Simulation summary

compound & case & functional & remark & calculated mean energy of the lowest majority-spin impurity band in the gap (above the valence band edge) [eV] & calculated bottom of the lowest majority-spin impurity band in the gap (above the valence band edge) [eV] & calculated top of the lowest majority-spin impurity band in the gap (above the valence band edge) [eV] & filling of the lowest majority-spin impurity band in the gap [%] & share on Al of the lowest majority-spin impurity band in the gap [%] & share on Al's neighbors of the lowest majority-spin impurity band in the gap [%] \\
\hline
3C-SiC (space group F-43m) doped with 3.0×10²¹ cm⁻³ Al occupying 6.25% of the C sites & periodic dopants in charge state q = 0, undoped lattice parameters from r2SCAN, w/o SOC & LAK on r²SCAN geometries & not checked against measurements; its carriers are neither clearly free nor bound; the valence band edge is ill-defined & 0.76 & 0.57 & 1.43 & 100 & 22 & 33 \\